Calculated properties

When YSc2PtGa3Ge2 (Amm2, #38) is calculated with r²SCAN, the a is 4.107 Å, the b is 12.01 Å and the cell parameter along the c axis is 6.667 Å.